Formula & Case & Theory & Remark & Ta 4f7/2 core-level binding energy relative to EF (calibrated against one experimental peak) [eV] \\
\hline
distorted cubic TaN(100) without adsorbates & surface Ta atom (bonded to 5 N, and to O of the adsorbate; 0.5 Å below the adsorbate-free surface's top heavy atom; one of 2 alike) beside the adsorbed product of the step MoO2Cl2 → MoO2Cl* + Cl*, adsorbate coverage of 0.65 per nm² & r2SCAN ΔSCF on r2SCAN+rVV10 geometries & its lab check passed, but had no case like this; the thin slab distorts; the surface is metastable, as it has a lower form; the program warned about the relaxation's electronic state; the slab is probably too thin, so it may be 0.4 eV off; its calibration, in a metal, may not carry over; the product may have lower forms & 24.33 \\